Calculated properties

With r²SCAN+rVV10, we obtain for monoclinic N9PS (P2_1/c) a self-trapped hole (STH) level above Ev of 1.53 eV and a STH binding energy of 0.594 eV.

With r²SCAN+rVV10, we obtain for rhombohedral C4Cd3MgO12 (R-3) a self-trapped hole (STH) level above Ev of 1.37 eV and a STH binding energy of 0.57 eV.

Calculations on Na2MoO4 (Fd-3m) with r2SCAN yield a self-trapped hole (STH) level above Ev of 1.62 eV, a STH binding energy of 0.64 eV and an energy level above the VBM of a hole self-trapped on O of 1.62 eV.

With r²SCAN+rVV10, we obtain for Mg3V2O8 (Cmce) a self-trapped hole (STH) level above Ev of 1.66 eV and a STH binding energy of 0.582 eV.

With r2SCAN, we obtain for delafossite CuO2Y (R-3m) a self-trapped hole (STH) level above Ev of 0.60 eV and a STH binding energy of 0.17 eV.

Calculations on monoclinic C6H5O4N2F (P2_1/c) with r²SCAN+rVV10 yield a self-trapped hole (STH) level above Ev of 1.17 eV and a STH binding energy of 0.508 eV.

With r2SCAN, we obtain for ilmenite-type zinc metatitanate (R-3) a self-trapped hole (STH) level above Ev of 0.93 eV and a STH binding energy of 0.26 eV.

Calculations on tetragonal Ca2HgS4Zn (I-42m) with r2SCAN yield a self-trapped hole (STH) level above Ev of 1.06 eV and a STH binding energy of 0.21 eV.

With r²SCAN+rVV10, we obtain for matteuccite (NaHSO4·H2O) a self-trapped hole (STH) level above Ev of 3.53 eV and a STH binding energy of 1.54 eV.

With r2SCAN, we obtain for SrAl2Ge2O8 (P-3) a self-trapped hole (STH) level above Ev of 2.93 eV and a STH binding energy of 1.258 eV.

With r2SCAN, we obtain for monoclinic indium disilicate (C2/m) a self-trapped hole (STH) level above Ev of 2.24 eV and a STH binding energy of 0.914 eV.

With r2SCAN, we obtain for Ba6ZrO8 (Fm-3m) a self-trapped hole (STH) level above Ev of 1.43 eV and a STH binding energy of 0.518 eV.

With r2SCAN, we obtain for beta-strontium imide a self-trapped hole (STH) level above Ev of 0.90 eV and a STH binding energy of 0.079 eV.

With r2SCAN, we obtain for anatase titanium dioxide a self-trapped hole (STH) level above Ev of 1.27 eV and a STH binding energy of 0.355 eV.

With r²SCAN+rVV10, we obtain for cubic Br8CdK6 (Fm-3m) a self-trapped hole (STH) level above Ev of 2.38 eV, a STH binding energy of 0.87 eV and a self-trapped hole (STH) migration energy of 0.16 eV.

Calculations on orthorhombic H3La2O9P3 (Pnma) with r2SCAN yield a self-trapped hole (STH) level above Ev of 2.84 eV and a STH binding energy of 1.151 eV.

Calculations on Ba3GeO5 (I4/mcm) with r2SCAN yield a self-trapped hole (STH) level above Ev of 1.36 eV and a STH binding energy of 0.57 eV.

With r2SCAN, we obtain for monoclinic Al9Mg3NO15 (Pm) a self-trapped hole (STH) level above Ev of 2.43 eV and a STH binding energy of 1.091 eV.

With r²SCAN+rVV10, we obtain for barite-type barium selenate a self-trapped hole (STH) level above Ev of 2.72 eV and a STH binding energy of 0.902 eV.

Calculations on Ba5Ga6O14 (Cmc21) with r2SCAN yield a self-trapped hole (STH) level above Ev of 1.86 eV, a STH binding energy of 0.81 eV and an energy level above the VBM of a hole self-trapped on O of 1.86 eV.

Calculations on BaGeO3 (P212121) with r2SCAN yield a self-trapped hole (STH) level above Ev of 2.20 eV and a STH binding energy of 0.87 eV.

With r2SCAN, we obtain for monoclinic MoO6Y2 (C2/c) a self-trapped hole (STH) level above Ev of 1.62 eV and a STH binding energy of 0.549 eV.

With r2SCAN, we obtain for triclinic MoO5Ra2 (P1) a self-trapped hole (STH) level above Ev of 1.50 eV, a STH binding energy of 0.69 eV and an energy level above the VBM of a hole self-trapped on O of 1.50 eV.

Calculations on orthorhombic Cl4MgNa2 (Pbam) with r²SCAN+rVV10 yield a self-trapped hole (STH) level above Ev of 2.78 eV and a STH binding energy of 0.90 eV.